At the MS-B86bl level, Y4AsP2Sb (Cmmm) (remark: doubtful: it includes the strain energy of another functional's geometry) shows an excess enthalpy over a mechanical mixture of Cmmm Y4As3Sb and Cmmm Y4P3Sb of 16.23 meV atom⁻¹.